Simulation summary

compound	case	method	remark	result
bare Ru(0001) slab	reaction HfCp(NMe2)3 → Hf(C5H5)(NMe2)2* + NMe2* (HfCp(NMe2)3 = (cyclopentadienyl)tris(dimethylamido)hafnium) at a full inhibitor layer of 2,2,6,6-tetramethyl-3,5-heptanedione (enol) (bound by Hthd → C11H19O2* + ½ H2; 1.9 per nm²), 1.57 nm² cell	r²SCAN+rVV10	not checked against measurements; from a constrained structure, not a true saddle; the inhibitors move aside, over an unknown barrier	apparent barrier (transition state vs. separated reactants) 3.79 eV; activation energy E<sub>a</sub> referenced to the adsorbed state 4.50 eV; ΔE<sub>TS</sub>, inhibited minus uninhibited surface, each at its best site 6.28 eV
dried amorphous SiO<sub>2</sub> with 1.4 × 10¹⁴ free OH/cm² and strained, exposed surface Si	reaction HfCl4 → HfCl3* + Cl* at a full inhibitor layer of aniline (bound by aniline → C6H6N* + H*; 1.4 per nm²), 1.45 nm² cell	ωB97M-V//r²SCAN+rVV10	not checked against measurements; an unconfirmed saddle; one patch of a glass that a learned potential made; the slab has a lower form	apparent barrier (transition state vs. separated reactants) 0.02 eV; activation energy E<sub>a</sub> referenced to the adsorbed state 1.39 eV; ΔE<sub>TS</sub>, inhibited minus uninhibited surface, each at its best site 1.09 eV
bare W(110) slab	reaction [C2H3O2]* + Hf(OtBu)4 → OtBu* + [C2H3O2]Hf(OtBu)3* (Hf(OtBu)4 = tetrakis(tert-butoxo)hafnium) at a full inhibitor layer of acetic acid (bound by AcOH → C2H3O2* + ½ H2; 7.4 per nm²), less one molecule per cell,, 1.48 nm² cell	rev-vdW-DF2//r²SCAN+rVV10	not checked against measurements; from a constrained structure, not a true saddle	apparent barrier (transition state vs. separated reactants) 6.45 eV; activation energy E<sub>a</sub> referenced to the adsorbed state 6.97 eV